ScZr2HgN in P4/mmm by LDA → volume 17 Å³/atom
RbVI₃ in P6₃/mmc, hexagonal by B3LYP (remark: not the ground state) → largest spin moment on one atom 2.829 μB; vs measured: ordered moment = 1.4 μB (for V, extrapolated to 0 K)